1. intermediate of the gas-phase ligand swap MoF$_5$ + Al(N(CH$_3$)$_2$)3 → Mo(N(CH$_3$)$_2$)F$_4$ + Al(N(CH$_3$)$_2$)2F, doublet, with both the old and the new bonds: ωB97X-D3(BJ) d(Mo–F) for the bond broken by the reaction 2.09 Å, Mayer bond order (MBO) of the Mo–F bond cleaved during the reaction 0.39, d(Al–N) for the bond broken by the reaction 1.99 Å, Mayer bond order (MBO) of the Al–N bond cleaved during the reaction 0.52, d(Mo–N) for the bond formed by the reaction 2.09 Å, Mayer bond order (MBO) of the Mo–N bond created during the reaction 0.76
2. intermediate of the gas-phase ligand exchange MoO2F2 + Al(N(CH3)2)3 → MoO2(N(CH3)2)F + Al(N(CH3)2)2F, singlet, with both the old and the new bonds: ωB97X-D3(BJ) d(Mo–F) for the bond broken by the reaction 2.21 Å, Mayer bond order (MBO) of the Mo–F bond cleaved during the reaction 0.29, d(Al–N) for the bond broken by the reaction 1.99 Å, Mayer bond order (MBO) of the Al–N bond cleaved during the reaction 0.53, d(Mo–N) for the bond formed by the reaction 2.08 Å, Mayer bond order (MBO) of the Mo–N bond created during the reaction 0.70